Crystal & Symmetry & System & Functional & Remark & Result \\
\hline
silver(I) tellurite (Ag$_2$TeO$_3$) & P2$_1$/c, #14 & missing Ag atom (VAg), Wyckoff position 4e at (0.26, 0.75, 0.89) & r2SCAN with HSE06 band edges & further charges may be stable & acceptor ionization energy (0/-) 0.61 eV; E$_c$ − ε(0/-) 2.50 eV \\
AuAlSe$_2$ & Ibam, #72 & Ni substitutional on Al (NiAl) & HSE06 hybrid DFT & further charges may be stable & ε(-/2-) − E$_v$ 1.91 eV; E$_c$ − ε(-/2-) 0.13 eV \\
wurtzite beryllium monoxide & P6$_3$mc, #186 & defect pair of a F substitutional on O and a B substitutional on Be (FO–BBe) & PBE0 & B_Be–F_O can rearrange into a lower defect & ε(2+/+) − E$_v$ 6.31 eV; ε(+/0) − E$_v$ 6.55 eV; acceptor ionization energy (0/-) 8.06 eV; ε(-/2-) − E$_v$ 8.10 eV \\
BaMg$_5$As$_4$ & P$\bar{3}$m1, #164 & H at an interstitial site (H$_\text{i}$) & DD-RSH-CAM & - & ε(+/-) − E$_v$ 0.70 eV; E$_c$ − ε(+/-) 0.78 eV \\